{"formula": "Ba2CaCuGa2F14", "sg": "C2/c, #15", "case": "for T = 300 K", "xc": "r²SCAN", "frequency below which phonons contribute 50% of κL [cm-1]": 41, "frequency below which phonons contribute 90% of κL [cm-1]": 156}
{"formula": "zincblende magnesium telluride", "case": "for T = 300 K", "xc": "r2SCAN+rVV10", "frequency below which phonons contribute 50% of κL [cm-1]": 35, "frequency below which phonons contribute 90% of κL [cm-1]": 74}
{"formula": "1T-Gd2CCl2", "sg": "P-3m1", "case": "at 300 K", "xc": "r2SCAN+rVV10", "frequency below which phonons contribute 50% of κL [cm-1]": 50, "frequency below which phonons contribute 90% of κL [cm-1]": 159}
{"formula": "TaPtAl", "sg": "F-43m", "case": "at 300 K", "xc": "r²SCAN", "frequency below which phonons contribute 50% of κL [cm-1]": 80, "frequency below which phonons contribute 90% of κL [cm-1]": 120}
{"formula": "Ba2ZnSe2F2", "sg": "P-4m2", "case": "at 300 K", "xc": "r²SCAN", "frequency below which phonons contribute 50% of κL [cm-1]": 55, "frequency below which phonons contribute 90% of κL [cm-1]": 136}
{"formula": "barium calcium copper nitride (BaCa4Cu2N4)", "sg": "P4/ncc, #130", "case": "for T = 600 K", "xc": "r²SCAN", "frequency below which phonons contribute 50% of κL [cm-1]": 51, "frequency below which phonons contribute 90% of κL [cm-1]": 166}
{"formula": "yttrium manganese selenide (Y2MnSe4)", "sg": "Fd-3m, #227", "case": "for T = 300 K", "xc": "r2SCAN+rVV10", "frequency below which phonons contribute 50% of κL [cm-1]": 30, "frequency below which phonons contribute 90% of κL [cm-1]": 93}
{"formula": "GaSnO(BO3)", "sg": "Pnma, #62", "case": "for T = 300 K", "xc": "r²SCAN", "frequency below which phonons contribute 50% of κL [cm-1]": 53, "frequency below which phonons contribute 90% of κL [cm-1]": 147}
{"formula": "UO3", "sg": "P212121", "case": "at 600 K", "xc": "r²SCAN", "frequency below which phonons contribute 50% of κL [cm-1]": 53, "frequency below which phonons contribute 90% of κL [cm-1]": 531}
{"formula": "mullite-type PbAlO(BO3)", "case": "for T = 600 K", "xc": "r²SCAN", "frequency below which phonons contribute 50% of κL [cm-1]": 54, "frequency below which phonons contribute 90% of κL [cm-1]": 372}
{"formula": "Ca3C3Se", "sg": "P1, #1", "case": "for T = 600 K", "xc": "r²SCAN", "frequency below which phonons contribute 50% of κL [cm-1]": 65, "frequency below which phonons contribute 90% of κL [cm-1]": 197}
{"formula": "ZnGa2Te2Se2", "sg": "P1", "case": "at 600 K", "xc": "r2SCAN+rVV10", "frequency below which phonons contribute 50% of κL [cm-1]": 35, "frequency below which phonons contribute 90% of κL [cm-1]": 68}
{"formula": "calcium phosphide (Ca3P4)", "sg": "Fdd2, #43", "case": "for T = 600 K", "xc": "r²SCAN", "frequency below which phonons contribute 50% of κL [cm-1]": 64, "frequency below which phonons contribute 90% of κL [cm-1]": 130}
{"formula": "fluoborite (Mg3(BO3)F3)", "case": "for T = 600 K", "xc": "r²SCAN", "frequency below which phonons contribute 50% of κL [cm-1]": 135, "frequency below which phonons contribute 90% of κL [cm-1]": 319}
{"formula": "Ca3Sc2(SeO3)6", "sg": "R-3c, #167", "case": "for T = 300 K", "xc": "r²SCAN", "frequency below which phonons contribute 50% of κL [cm-1]": 46, "frequency below which phonons contribute 90% of κL [cm-1]": 107}
{"formula": "AgZrSi2O7", "sg": "C2, #5", "case": "for T = 300 K", "xc": "r²SCAN", "frequency below which phonons contribute 50% of κL [cm-1]": 81, "frequency below which phonons contribute 90% of κL [cm-1]": 291}